Compound; Space group; Case; Functional; Remark; Result
Mg₄MnPd₅(110) surface; P4/mmm; slab thickness = 4.3 Å; r2SCAN; not the ground state; "spin polarization around the Fermi energy -5.21 %; maximum spin magnetic moment on a single atom 4.384 μ_B"
Cu₃Ni(110) surface; P4/mmm; slab thickness = 3.5 Å; r2SCAN+rVV10; -; "spin polarization around the Fermi energy -59.73 %; maximum spin magnetic moment on a single atom 0.721 μ_B"
MnNi₂(001) surface; I4₁/amd; slab thickness = 5.4 Å; r2SCAN; doubtful; spin polarization around the Fermi energy -62.03 %
TiRu2IrCo4; C2/m; Zn substituting for Co (site 1 of 3), 1 in 16; HSE06; -; "spin polarization around the Fermi energy 6.28 %; maximum spin magnetic moment on a single atom 2.012 μ_B"
MoO₈Sr₄V; Cmmm; v_Sr[0] center (site 2 of 2), 28-atom simulation cell; r2SCAN+D3(BJ)-ATM; doubtful; "spin polarization around the Fermi energy 54.55 %; net spin magnetization integrated over the cell 3.271 μ_B"
Ni3In; P63/mmc; Na substituting for In, 1 in 6; PBEsol; doubtful: the average over energy may be far from the value at the Fermi level itself, and can even change the other way; spin polarization around the Fermi energy -29.12 %
Co₃Mn₄Ni(100) surface; I4/mmm; slab thickness = 4.0 Å; r2SCAN; doubtful; spin polarization around the Fermi energy -36.10 %
CoGeMgRu(110) surface; F4̄3m; slab thickness = 6.3 Å; r2SCAN; -; "spin polarization around the Fermi energy -8.53 %; maximum spin magnetic moment on a single atom 1.608 μ_B"
infinite-layer LaNiO₂; -; K_La center, substituted fraction x = 1/8; PBEsol; doubtful; spin polarization around the Fermi energy -15.08 %
GeNi₂; P6₃/mmc; Cr_Ge center, 8.33% Cr doping; HSEsol; -; "spin polarization around the Fermi energy -4.84 %; maximum spin magnetic moment on a single atom 3.309 μ_B"
Cu₄MnSc₅(110) surface; P4/mmm; slab thickness = 6.7 Å; r2SCAN+rVV10; doubtful; spin polarization around the Fermi energy -2.96 %
Ge₂MnPdSr; I4̄m2; Mn_Pd[0] center, 25-atom simulation cell; mBEEF; doubtful: the run may have ended in a false, metastable or unconverged electronic or spin state; "spin polarization around the Fermi energy 16.21 %; net spin magnetization integrated over the cell 22.57 μ_B"
CrRh₂Sn; I4/mmm; V_Sn[0] center, 32-atom simulation cell; PBEsol; -; "spin polarization around the Fermi energy -5.49 %; net spin magnetization integrated over the cell 0.709 μ_B; maximum spin magnetic moment on a single atom 2.671 μ_B"
ordered W₀.₇₅Mo₀.₂₅C; -; (100)-oriented film, ~7 Å slab cut parallel to {11-20} of the hexagonal parent structure, with Cr occupying the outermost Mo sites; r2SCAN; doubtful; "spin polarization around the Fermi energy -11.25 %; maximum spin magnetic moment on a single atom 1.944 μ_B"
Co₃Cu₂Ni(112̄0) surface; P6̄m2; slab thickness = 3.7 Å; PBEsol; doubtful; spin polarization around the Fermi energy -62.62 %
EuPt2; Fd-3m; Ir substituting for Pt, 1 in 16; PBEsol; -; "spin polarization around the Fermi energy 78.40 %; net spin magnetization integrated over the cell 54.91 μ_B; maximum spin magnetic moment on a single atom 6.769 μ_B"